We ran GGA-PBE on SrGeN2 (P21/c) and found that its density ρ is 5.00 g cm⁻³, its decomposition energy (negative if stable) is -88 meV/atom and its E_coh per atom is 4.49 eV/atom. When the sodium cobalt tin selenide Na2Co2SnSe5 (C2) is calculated with BEEF-vdW, the density ρ is 4.07 g cm⁻³. When the barium lanthanum titanium oxide Ba2LaTi2O7 (I4/mmm) is calculated with r²SCAN, the density ρ is 6.17 g cm⁻³, the decomposition energy (negative if stable) is 11 meV/atom, the E_coh per atom is 6.49 eV/atom and the density of states at the Fermi level is 0.28 per eV per atom. When Bi4I (C2/m) is calculated with r2SCAN+D4, the density ρ is 8.47 g cm⁻³, the decomposition energy (negative if stable) is 15 meV/atom and the density of states at the Fermi level is 0.28 per eV per atom. When LiLuPb intermetallic (Pnma) is calculated with r²SCAN, the density ρ is 9.55 g cm⁻³, the E_coh per atom is 3.48 eV/atom and the density of states at the Fermi level is 0.16 per eV per atom. We ran GGA-PBE on tetragonal SrTiO3 (I4/mcm) and found that its density ρ is 5.00 g cm⁻³, its decomposition energy (negative if stable) is -27 meV/atom and its E_coh per atom is 6.39 eV/atom. Experiment gives SrTiO3 (Pm-3m) a density of 5.12 g/cm³ (293 K). When V3B4As2 (P-3m1) is calculated with GGA-PBE, the density ρ is 6.05 g cm⁻³, the decomposition energy (negative if stable) is 82 meV/atom, the E_coh per atom is 5.79 eV/atom and the density of states at the Fermi level is 0.64 per eV per atom. We ran r2SCAN+D4 on HgCH3Cl (P21/m) and found that its density ρ is 4.26 g cm⁻³ and its decomposition energy (negative if stable) is 110 meV/atom. When CsAgF3 (I4/mcm) is calculated with r²SCAN, the density ρ is 5.53 g cm⁻³ and the E_coh per atom is 3.32 eV/atom. When the neptunium ruthenium boride NpRu3B2 (P6/mmm) is calculated with r²SCAN, the density ρ is 11.94 g cm⁻³, the decomposition energy (negative if stable) is -56 meV/atom, the E_coh per atom is 6.42 eV/atom and the density of states at the Fermi level is 0.59 per eV per atom. We ran r2SCAN+rVV10 on RbBeAs (P63/mmc) and found that its density ρ is 3.89 g cm⁻³ and its E_coh per atom is 3.09 eV/atom. When NbTc2Al intermetallic (Fm-3m) is calculated with r²SCAN, the density ρ is 8.73 g cm⁻³, the E_coh per atom is 6.05 eV/atom and the density of states at the Fermi level is 0.90 per eV per atom.